Simulation summary

[optB86b-vdW on r²SCAN geometries] NiSi (Pnma), Cr on Ni's site: magnetic moment of Cr = 0.66 μB